Simulation summary

With r²SCAN, we obtain for Ti7MoN8 (100) in No. 225 (remark: on the Ti3MoN4 side of (100), N next to Mo, H to Mo and N) a DFT-r2SCAN reaction barrier for NH3 dissociation from the adsorbed molecular precursor of 0.93 eV and a transition-state energy ETS for dissociative adsorption of NH3 (r²SCAN) of -0.071 eV.

With r²SCAN, we obtain for ZrMnSi (210) in No. 62 (remark: on (210), N next to Mn and Zr, H to Mn) a DFT-r2SCAN reaction barrier for NH3 dissociation from the adsorbed molecular precursor of 1.22 eV and a transition-state energy ETS for dissociative adsorption of NH3 (r²SCAN) of -0.018 eV.